Task: estimate the r2SCAN+U result for Ta₆U₂O₁₉ (space group Cmcm).
Answer: conduction-band density-of-states effective mass 2.8 m₀, conduction-band effective DOS at 300 K 1.2e+20 cm⁻³, CB1–CB2 separation within the CBM spin channel 0.00 eV, separation between Ec↑ and Ec↓ 0.11 eV, hole effective mass 31 m₀ and mh* (DOS) 10 m₀

Task: estimate the r2SCAN+rVV10 result for C₄H₁₀N₄S₂ (space group P2₁/c).
Answer: conduction-band density-of-states effective mass 4.6 m₀, conduction-band effective DOS at 300 K 2.5e+20 cm⁻³, energy offset of the second conduction band from the first 0.00 eV, hole effective mass 17 m₀, mh* (DOS) 16 m₀ and Nv at 300 K 1.6e+21 cm⁻³

Q: What does r2SCAN give for Mg₇Eu₆H₂₆ (space group C2/m)?
A: The conduction-band density-of-states effective mass is 0.92 m₀, the conduction-band effective DOS at 300 K is 2.2e+19 cm⁻³, the CB1–CB2 separation within the CBM spin channel is 0.08 eV, the separation between Ec↑ and Ec↓ is 0.49 eV, the hole effective mass is 16 m₀ and the mh* (DOS) is 9.0 m₀.

Task: estimate the r2SCAN result for HgPb₂BaF₈ (space group Pmmm).
Answer: conduction-band density-of-states effective mass 0.89 m₀, conduction-band effective DOS at 300 K 2.1e+19 cm⁻³, energy offset of the second conduction band from the first 2.46 eV, hole effective mass 3.8 m₀, mh* (DOS) 5.2 m₀ and Nv at 300 K 3e+20 cm⁻³